With HSE06 on r2SCAN geometries, we obtain for an O atom (bonded to 2 In and 1 Ga; 3.50 Å from the defect) at an O vacancy (charge 0; the missing O was bonded to 3 In; nearest metals In at 1.9 Å, In at 2.0 Å, In at 3.0 Å, Zn at 3.3 Å and In at 3.6 Å) in low-density non-crystalline InGaZnO4 (mass density 4.75 g/cm³) (remark: such values missed their lab check; a learned potential made the glass) a C_Q(¹⁷O) of 4.77 MHz.